Calculated properties

Ge(100)-(2×1), with one H on each dimer atom, after adsorbing 18.8 O per nm², 1.28 nm² cell; r2SCAN+rVV10 (remark: a rebuilt layer, which a real surface needn't reach; from a provisional projection); mean ICOHP for O-Ge pairs where the added O binds to 2 Ge: -7.79 eV; avg. O-Ge bond order from ICOBI, added O on 2 Ge: 0.78